Compound, Theory, Log10 of the islands per cm², Seed left bare at 1 ML [%]
silver homoepitaxy on the (100) surface at a growth temperature of 412 K and a growth rate of 100 ML/s, PBE barriers and bonds in kinetic Monte Carlo, 12.62, 6.73
"Cu/Cu(100) (ε = +2%, T = 635 K, F = 100 ML/s)", PBE barriers and bonds in kinetic Monte Carlo, 12.32, 3.17